Computed values

Crystal  Case  Theory  Remark  Shortest nonbonded distance from adsorbate Zn to surface N [Å]  Largest change in Zn-C bond length on adsorption [Å]
ZnEt2 adsorbed on AlN(0001), with NH2 on three in four of the top Al atoms and NH3 on the rest  not dissociated, surface concentration 1.00E14 cm-2  r2SCAN+rVV10  the slab has an unscreened polarization field  2.91  0.014